First-principles data

LDA run on Al4MoTi (space group I-4m2, tetragonal), neutral vacancy on the Al sublattice (V_Al) (next to 8 Al and 4 Mo), 48-atom cell, from the pure elements (remark: doubtful: it includes the strain energy of another functional's geometry) finished: formation energy = 1.69 eV
rVV10 run on MoWV2S8 (space group P3m1, trigonal), neutral Mo on the vanadium site (Mo_V) (site 1 of 2), 36-atom cell, from the pure elements finished: formation energy = 0.28 eV
PET-OMat-S (machine-learned potential) run on Zr2TiAu (space group P4/mmm), neutral Zr vacancy, 32-atom cell, from the pure elements finished: formation energy = 2.37 eV
GAM run on Sr2Zn3SnGe4 (space group P-4m2), neutral Sr-on-Zn antisite (4-fold site), 30-atom cell, from the pure elements (remark: doubtful: it includes the strain energy of another functional's geometry) finished: formation energy = 1.04 eV